1. hexagonal Ir3Co (space group P-6m2): HSE06 hybrid DFT magnetic moment 0.7 Bohr magnetons per atom
2. (10-10) hexagonal MnAl5 surface (space group P-62m), film 4.0 angstroms in thickness: HSE12s magnetic moment 0.6 Bohr magnetons per atom
3. monoclinic FeCo3Ni2 (space group C2/m): HSE12s magnetic moment 1.9 Bohr magnetons per atom
4. Sc5MnCu4 (space group P4/mmm): r2SCAN meta-GGA magnetic moment 0.3 Bohr magnetons per atom